{"formula": "As1 Ga1", "sg": "F-43m", "case": "at the lattice parameters of GaP", "xc": "PW91", "hole mass (harmonic mean over directions) [m_e]": 0.132, "experimental value": "unstrained As1 Ga1 (F-43m): hole mass 0.5 m_e (298 K)"}